Calculated properties

formula, space group, case, theory, result, experiment
KEr₄Ge₄, "Pnma, #62", -, "r²SCAN, harmonic", r2SCAN frequency of the highest-lying Γ phonon before the LO-TO correction 257 cm-1; most negative vibrational frequency with the r2SCAN meta-GGA (0 if all frequencies are real) -35 cm-1; r2SCAN wavenumber of the lowest Γ-point optical phonon (negative when imaginary) 22 cm-1; phonon cutoff frequency from r2SCAN 263 cm-1; r2SCAN minimum phonon frequency ω_min over cell-doubling modes (< 0 if imaginary) -35 cm-1, -
hcp Ru, P63/mmc, -, DFT (r2SCAN), density 12.44 g/cm3; ΔE vs. competing phases 1 meV per atom; atomization energy per atom 6.30 eV per atom; DOS(E_F) 0.77 per eV per atom, "density 12.37 g/cm³ (hcp), cohesive energy 6.94 eV per atom (298 K)"
Hf₂CuGe₄(021), "Cmcm, #63", -, DFT (r2SCAN), E_surf 1.52 J/m2, -
TmRhO3, Pnma, (201) surface, r²SCAN+rVV10, E_surf 2.27 J/m2, -
HgGa₄P₄Se, "R3m, #160", -, hybrid DFT (HSE06), E_f -0.45 eV per atom, -
Cd₂ZnSe₃, "Cmc2₁, #36", -, "at 0 K, r²SCAN", maximum r_ij^S 3.70 pm/V; maximum clamped electro-optic figure of merit n³r/ε (ε along the field) 5.95 pm/V; maximum n³r (clamped) 60.4 pm/V, -
PuPt₃, "Pm-3m, #221", -, DFT (r2SCAN), "largest site-resolved magnetic moment 4.34 μ_B; magnetic polarization J 0.72 T; lowest energy among non-FM spin configurations, referenced to FM 141 meV per magnetic atom", -
Ba₂CuGeSi₂, "Imm2, #44", -, r²SCAN+rVV10, total magnetic moment per atom 0.00 μ_B/atom, -
Mg₂Ga₂Se₂S₃, "P-3m1, #164", -, hybrid DFT (HSE06), theoretical energy gap 2.47 eV, -
NiTi₄S₈, "C2/m, #12", -, time-dependent r²SCAN, energy of the dominant peak in the electron energy-loss spectrum from time-dependent DFT 22.2 eV, -
La₂PtGe, "Amm2, #38", -, DFT (r2SCAN), bulk modulus B_0 74 GPa, -
Ba₂Cu₂O₃, "C2/m, #12", -, "a photodiode's simulation (drift-diffusion, with HSE06's gap and AMSET on r²SCAN's bands)", photodiode 3 dB bandwidth 0.69 GHz; efficiency-bandwidth product 0.69 GHz; saturation current density J_sat 51.0 A/cm²; quantum efficiency η at λ = 248 nm 100 %, -
Zr₂Hg, "I4/mmm, #139", -, DFT (r2SCAN), E_f -0.20 eV per atom, -
MgBe2Se3, Cc, -, DFT (r2SCAN), E_f -1.07 eV per atom, -
Ag2BeSnS4, I-42m, -, a fit to the RPA's screening (on r²SCAN's bands), screening parameter μ 1.27 Å⁻¹, -
VPd2Cu, I4/mmm, -, DFT (r2SCAN), E_f -0.24 eV per atom, -